{"formula": "short-circuited RhAl(110)/Hf0.5Zr0.5O2(001)/RhAl(110) capacitor with a ferroelectric Pca2_1 film", "case": "8 cation planes thick, ordered alloy, CsCl-type RhAl strained to fit the film, abrupt single-domain model, polarization counted from cubic fluorite, polarized from bottom to top, with one O vacancy in the outermost layer at the top interface, one per 79 Å², neutral cell, planes counted from the interface that the polarization points away from", "xc": "r2SCAN+rVV10", "remark": "not checked against measurements", "average cation Bader charge in cation layer 1 [e]": 2.52, "average cation Bader charge in cation layer 2 [e]": 2.67, "average cation Bader charge in cation layer 3 [e]": 2.67, "average cation Bader charge in cation layer 4 [e]": 2.67, "average cation Bader charge in cation layer 5 [e]": 2.67, "average cation Bader charge in cation layer 6 [e]": 2.67}
{"formula": "CH3C(O)OOH + SiHF2(SiH3) reaction yielding CH3COOH + SiF2(OH)(SiH3) in water", "case": "undissociated molecules at 1 mol/L in pure water, no explicit solvent", "xc": "r2SCAN-D4/SMD//B3LYP-D4", "remark": "checked against only a few measurements", "change in Gibbs energy on reaction at 25 °C [kJ mol⁻¹]": -445.9}
{"formula": "an isolated pair of neutral Ar and Pb atoms", "case": "lowest electronic state found, relative to the separate atoms", "xc": "scalar-relativistic LDA", "remark": "not checked against measurements; lacks spin-orbit coupling, which matters here", "interatomic potential at 2.8 Å [eV]": -0.148, "interatomic potential at 3 Å [eV]": -0.184}
{"formula": "Zn⁺ production in the gas phase through e⁻ + ZnF → Zn⁺ + F + 2e⁻", "xc": "CCSD(T)//ωB97X-D3(BJ)", "remark": "not checked against measurements", "minimum energy thermochemically required for the reaction at 0 K [eV]": 12.33}
{"formula": "Si", "sg": "#227", "case": "ordered alloy with B substituting for 1 of 16 Si atoms, neutral Si15B cell of symmetry F-43m, in shear on (111) along [11-2], other stresses relaxed", "xc": "RPBE", "true shear stress at a shear strain of 1.4% [GPa]": 0.65, "true shear stress at a shear strain of 3.5% [GPa]": 1.60, "true shear stress at a shear strain of 7% [GPa]": 3.12, "true shear stress at a shear strain of 10.5% [GPa]": 4.54, "true shear stress at a shear strain of 14% [GPa]": 5.80, "true shear stress at a shear strain of 17.5% [GPa]": 6.85}
{"formula": "Ti", "sg": "#194", "case": "substitutional Ag on the Ti site at a prismatic ⟨a⟩ edge dislocation, Burgers vector 1/3⟨11-20⟩, line along [0001], glide plane (1-100), one defect per 9.2 Å of line", "xc": "DFT (PBEsol)", "distance between Ag and its closest neighboring atom in the bulk [Å]": 2.85, "Löwdin charge of Ag in the bulk [e]": 0.42}
{"formula": "amorphous In-Ga-Zn oxide (In:Ga:Zn = 4:2:3)", "case": "In atom (bonded to 5 O at 2.01 to 2.21 Å), defect-free, quenched sample 3", "xc": "DFT (r2SCAN)", "remark": "such values missed their lab check, which had only other elements; a learned potential made the glass", "¹¹⁵In NMR quadrupolar coupling parameter C_Q [MHz]": -155, "quadrupolar asymmetry": 0.34}
{"formula": "SiO2 (amorphous, 4.1 surface OH per nm²)", "case": "C atom (in a molecule with no bond to the surface; bonded to 2 H and 2 C) of intact adsorbed (3-aminopropyl)triethoxysilane, coverage 0.69 per nm²", "xc": "r2SCAN ΔSCF on r2SCAN+rVV10 geometries", "remark": "not checked against measurements; one small patch, and a learned potential made the glass; the surface is metastable, as it has a lower form", "core-level C 1s binding-energy shift (relative to C bonded to 2 H and 2 C in gaseous APTES) [eV]": 0.46, "initial-state part of the C 1s shift (relative to C bonded to 2 H and 2 C in gaseous APTES) [eV]": 1.02, "final-state (screening) part of the C 1s shift (relative to C bonded to 2 H and 2 C in gaseous APTES) [eV]": -0.56}
{"formula": "MoOCl4* + SiH3* → MoOCl3* + SiH3Cl* step on the (110) surface of Mo5Si3 with Si termination", "xc": "rev-vdW-DF2", "remark": "this method missed its lab check; further bonds break past the saddle", "transition-state energy relative to the separately adsorbed reactants [eV]": 1.67}
{"formula": "amorphous indium gallium zinc oxide with an atomic ratio of In:Ga:Zn = 3:2:1", "case": "O atom (bonded to 1 In and 2 Ga; 3.62 Å from the defect) at an O vacancy holding two H (charge 0; as two H on metals; the missing O was bonded to 2 In and 1 Zn; nearest metals In at 2.0 Å, Zn at 2.3 Å, In at 2.4 Å, Ga at 2.8 Å and Ga at 3.4 Å)", "xc": "DFT (r2SCAN)", "remark": "such values missed their lab check; a learned potential made the glass", "¹⁷O NMR quadrupolar coupling parameter C_Q [MHz]": 5.54, "quadrupolar asymmetry": 0.17}
{"formula": "HfO2 (amorphous, 6.7 surface OH per nm²)", "case": "C atom (bonded to 2 H, N and C; one of 3 alike) of intact adsorbed NEt3, coverage 0.84 per nm²", "xc": "r2SCAN on r2SCAN+rVV10 geometries", "remark": "one small patch, and a learned potential made the glass", "ground-state Bader charge of C [e]": 0.38, "Bader atomic charge q(C) in the core-hole final state, hole charge counted [e]": -0.77, "number of electrons gained by the adsorbate on core-hole formation from Bader analysis, which overestimates the charge transfer": 0.11, "range of initial-state C 1s core-level shifts among like atoms (max − min) [eV]": 0.13}
{"formula": "A15 V3Sb", "case": "r2SCAN structure", "xc": "r2SCAN+SOC", "ballistic-limit conductance per cross-sectional area, current crossing the (001) plane [×10¹⁵ S/m²]": 0.229, "ballistic-limit conductance per cross-sectional area, current crossing the (110) plane [×10¹⁵ S/m²]": 0.237, "ballistic-limit conductance per cross-sectional area, current crossing the (111) plane [×10¹⁵ S/m²]": 0.240}
{"formula": "clean W(110) surface", "case": "tetrakis(dimethylamido)zirconium adsorbed on a full inhibitor layer of bis(dimethylamino)dimethylsilane (bound by SiMe2(NMe2)2 → SiC4H12N* + C2H6N*; 1.3 per nm²), less one molecule per cell,, 1.48 nm² cell", "xc": "transition-state theory on optB88-vdW//r2SCAN+rVV10", "remark": "not checked against measurements; its electronic state is in doubt; with estimated vibrations", "Arrhenius activation energy of molecular desorption at 250 °C [eV]": 2.30, "base-10 logarithm of the rate constant for desorption of the intact molecule in s⁻¹ at 150 °C": -3.4, "base-10 logarithm of the rate constant for desorption of the intact molecule in s⁻¹ at 250 °C": 1.9, "base-10 logarithm of the rate constant for desorption of the intact molecule in s⁻¹ at 350 °C": 5.5}
{"formula": "a-Al2O3 with an OH site density of 7.2 sites/nm²", "case": "reaction O-H* + Ru(tmm)(CO)3 → O-Ru(CO)3(tmm·H)* (Ru(tmm)(CO)3 = tricarbonyl(trimethylenemethane)ruthenium) at a full inhibitor layer of bis(dimethylamino)dimethylsilane (bound by SiMe2(NMe2)2 + H* → SiC4H12N* + C2H7N; 1.8 per nm²), 1.11 nm² cell", "xc": "r2SCAN+rVV10", "remark": "not checked against measurements; an unconfirmed saddle; one patch of a glass that a learned potential made; the slab has a lower form", "ETS relative to the separated reactants [eV]": 0.97, "Ea from the adsorbed state [eV]": 1.52, "change in transition-state energy on inhibition, inhibited minus uninhibited, most favourable site on each surface [eV]": 0.50}
{"formula": "Ag", "sg": "Fm-3m", "case": "In-Zn pair (In on Ag's site and Zn on Ag's site), 108-site supercell, 5.03 Å apart, on lattice sites 5.03 Å apart, sharing 2 host neighbours", "xc": "PBEsol on rescaled r2SCAN geometries", "remark": "the same calculation in r2SCAN missed its lab check on indium's pairs in Cu and Ag", "binding energy Eb (positive values indicate an attractive interaction) [eV]": -0.003}
{"formula": "V_O + 2 H near the a-Al2O3/a-InGa3Zn2O8 interface", "case": "0.8 Å into the amorphous InGa3Zn2O8 from interface 2", "xc": "DFT (r2SCAN)", "remark": "one site in one model; a lower structure may be missing; an unsure charge correction; not checked against measurements", "energy required to remove 2 H as free atoms, with the charge staying at +2 [eV]": 5.12}
{"formula": "Sc-substituted wurtzite AlN (8.33% cation-site substitution)", "case": "(0001) film at -1% biaxial strain, one quasi-random Al44Sc4N48 cell", "xc": "DFT (PBEsol)", "remark": "not checked against measurements", "√(C33^D/ρ) [km s⁻¹]": 10.37}
{"formula": "wurtzite BeO", "case": "Cl(O) center, charge +1, no free-carrier scattering, 1e20 defects/cm³, averaged over directions", "xc": "HSE06 (partly with r2SCAN force constants) + T-matrix and Boltzmann transport", "remark": "the same calculation in r2SCAN missed its lab check on dopants that give free carriers; the defect's scattering is probably a little low", "lattice thermal conductivity at 300 K with defect scattering from force-constant changes only [W/mK]": 257}
{"formula": "diamond (carbon)", "case": "Mn substitutional, charge -1, defect conc. 1E20 cm-3, w/o free-carrier scattering", "xc": "r2SCAN + T-matrix and Boltzmann transport", "remark": "this method missed its lab check on dopants that give free carriers", "relative reduction in κph (300 K) [%]": 74, "increase in thermal resistivity at 300 K [m K/kW]": 1.2}
{"formula": "elementary step CH3* → CH2* + H* at the Ni/Si-terminated (111) surface of NiSi", "xc": "RPBE//rev-vdW-DF2", "remark": "not checked against measurements", "reaction energy with each species adsorbed separately [eV]": 0.32}
{"formula": "isolated neutral Lu–W diatomic system", "case": "lowest electronic state found, relative to the separate atoms", "xc": "scalar-relativistic PBE0", "remark": "not checked against measurements; lacks spin-orbit coupling, which matters here", "interatomic potential at 1.1 Å [eV]": 154.0, "interatomic potential at 1.2 Å [eV]": 94.20, "interatomic potential at 1.3 Å [eV]": 58.03, "interatomic potential at 1.4 Å [eV]": 35.30, "interatomic potential at 1.5 Å [eV]": 21.10, "interatomic potential at 1.6 Å [eV]": 12.40}
{"formula": "MgO", "case": "Na(Mg)–V(Mg) center, in its lowest form at each charge", "xc": "DFT (r2SCAN)", "remark": "the supercell may bias an open shell's anisotropy; not checked against measurements", "lowest principal value of the force dipole tensor at defect charge q = 0 (positive when it dilates the crystal) [eV]": 3.0, "intermediate eigenvalue of the elastic dipole tensor in charge state 0 (positive for lattice expansion) [eV]": 6.2, "maximum eigenvalue of the elastic dipole tensor Pij for q = 0 (positive = expansive) [eV]": 8.6}
{"formula": "the transition state of the gas-phase oxidative addition Rh(acac)(cod) + NH3 → RhH(acac)(NH2)(cod)", "case": "singlet path; acac: acetylacetonate, cod: 1,5-cyclooctadiene", "xc": "ωB97X-D3(BJ)", "r_N–H (breaking bond) [Å]": 1.60, "MBO of the breaking N–H bond": 0.38, "bond-forming Rh···N distance [Å]": 2.04, "MBO of the forming Rh–N bond": 0.64, "bond-forming Rh···H distance [Å]": 1.55, "MBO of the forming Rh–H bond": 0.60}
{"formula": "fourth transition state in the aqueous cleavage of the Si-Si bond of SiH2-SiH2 in the ring SiH2(SiH2)4 (a cluster model of amorphous silicon) by F⁻", "case": "3 further explicit waters, etchant at 1 mol/L, associative path; at this point: H transfer", "xc": "ωB97M-V/SMD//B3LYP-D4", "net atomic charge of the silicon centre from intrinsic atomic orbitals [e]": 0.89, "net atomic charge of the leaving Si from IAO population analysis [e]": -0.13}